{"formula": "monoclinic MgAl2Te2Se2", "sg": "C2, no. 5", "xc": "r2SCAN+rVV10 and r2SCAN", "phonon frequency ω of the mode with the highest Raman intensity [1/cm]": 105, "percent of the area under the Raman spectrum due to the strongest band": 47, "absolute Raman scattering efficiency of the strongest line [×10⁻⁹ per cm per sr]": 1500, "Raman scattering efficiency integrated over the whole spectrum [×10⁻⁹ per cm per sr]": 3200, "average electronic dielectric constant": 5.69}